DFT results

Ru2Si on 3C-SiC(110)
functional: r²SCAN
γ_int: 1.95 J m⁻²

VPt/H-terminated diamond (100) contact
functional: r²SCAN
γ_int: 2.52 J m⁻²

RhBi/BAs (001) contact
functional: r²SCAN
γ_int: 0.52 J m⁻²

Be/3C-SiC (100) contact
functional: r²SCAN
γ_int: 2.01 J m⁻²

HfGe2 on CdS(0001)
functional: r²SCAN
γ_int: -0.48 J m⁻²

Pd2Ga/3C-SiC (100) contact
functional: r²SCAN
γ_int: 1.40 J m⁻²

VH2/c-BN (001) contact
functional: r²SCAN
γ_int: 3.26 J m⁻²

TiCr2/AlGaAs2 (001) contact
functional: r²SCAN
γ_int: 0.41 J m⁻²

Nb5Si3 on Si(001), with segregated Se
functional: r²SCAN
γ_int: 1.37 J m⁻²

TiSb2 on GaN(000-1)
functional: r²SCAN
γ_int: 0.40 J m⁻²

Rh2Si/α-Ga2O3 (11-20) contact
functional: r²SCAN
γ_int: 1.54 J m⁻²

Er3Si5/InAlAs2 (110) contact
functional: r²SCAN
γ_int: 0.01 J m⁻²

PdCoO2 on ZnO(0001)
functional: r²SCAN
γ_int: -0.08 J m⁻²

Mo2C on AlGaAs2(110)
functional: r²SCAN
γ_int: 1.76 J m⁻²

NbRh/Si (110) contact
functional: r²SCAN
γ_int: -0.42 J m⁻²

Ti/β-Ga2O3 (100) contact
functional: r²SCAN
γ_int: -5.03 J m⁻²